Q: What does DFT-PBEsol give for TiTaW6 [Amm2]?
A: The frequency of the lowest Γ-point optical mode (negative values denote imaginary frequencies) is 143.5 cm-1, the e-ph coupling constant is 0.218 and the electron mean free path λ (300 K) is 18.42 nm.

Task: estimate the DFT-HSE06 result for Ta3Mn [Cmmm] (on the lattice of W3Mn).
Answer: frequency of the lowest Γ-point optical mode (negative values denote imaginary frequencies) 81.20 cm-1